DFT results

ZrSSe(S-Zr-Se)/HfSe2 on sliding AbC AbC → AbC BcA, ZrSSe on top and its atoms listed from the bottom, sites lettered from the bottom, anions in capitals, strained to a common lattice by HSE06-D3(BJ) on r2SCAN+rVV10 geometries (remark: not checked against measurements) → change in the electrostatic potential step (vacuum above minus below) -39.7 mV, switchable 2D polarization (half the magnitude of the change in the vertical dipole per area) 0.176 pC/m
bilayer of GaSe-type Ga2SeTe (Se-Ga-Ga-Te from the bottom) on ZrSe2 sliding from AbC AccA to AbC BaaB stacking, sites lettered from the bottom, anions in capitals, strained to a common lattice by HSE06-D3(BJ) on r2SCAN+rVV10 geometries (remark: not checked against measurements) → change in the electrostatic potential step (vacuum above minus below) -60.3 mV, switchable 2D polarization (half the magnitude of the change in the vertical dipole per area) 0.267 pC/m
0°-aligned MgBr2-on-HfSe2 heterobilayer shifting laterally from AbC AbC to AbC BcA registry, sites lettered from the bottom, anions in capitals, strained to a common lattice by HSE06-D3(BJ) on r2SCAN+rVV10 geometries (remark: not checked against measurements) → change in the electrostatic potential step (vacuum above minus below) -35.5 mV, switchable 2D polarization (half the magnitude of the change in the vertical dipole per area) 0.157 pC/m
an antiparallel bilayer of CdI2-type ZnCl2 on HfS2 sliding from AbC AcB to AbC BaC stacking, sites lettered from the bottom, anions in capitals, strained to a common lattice by HSE06-D3(BJ) on r2SCAN+rVV10 geometries (remark: not checked against measurements) → change in the electrostatic potential step (vacuum above minus below) -15.9 mV, switchable 2D polarization (half the magnitude of the change in the vertical dipole per area) 0.071 pC/m